DFT results

Formula	Functional	High-frequency dielectric constant ε_∞ in the independent-particle approximation	Spread in the absorption edge across light polarizations [eV]	Theoretical maximum solar cell efficiency for a film 500 nm thick [%]	α(589 nm) [per μm]
3R-InCuO2	r2SCAN+rVV10 with independent particles and HSE06's gap	4.32	0.34	2.4	0.00